We ran rev-vdW-DF2//r²SCAN+rVV10 on the reaction O-H* + BMe3 → O-BMe2* + CH4 (first ligand exchange) on α-cristobalite SiO2(101) surface with 4.9 single silanol groups/nm² (lateral cell size 1.63 nm²) (remark: r2SCAN+rVV10 missed its lab check on barriers) and found that its E_act (adsorbed reactants → TS) is 0.88 eV, its ΔE‡ relative to separated reactants is 0.52 eV, its E(TS) − E(adsorbed products) is 2.13 eV and its effective barrier with desorption included (largest climb from any state to a later one along the reaction path) is 0.88 eV.
When the reaction Si-H* + SiH3Cl → Si-SiH3* + HCl on H-terminated Si(100)-(2×1), one H per surface dimer atom (slab cell with a surface area of 1.18 nm²) is calculated with rev-vdW-DF2//r²SCAN+rVV10 (remark: r2SCAN+rVV10 missed its lab check on barriers), the surface reaction barrier starting from the adsorbed state is 1.70 eV and the apparent barrier (transition state vs. separated reactants) is 1.44 eV.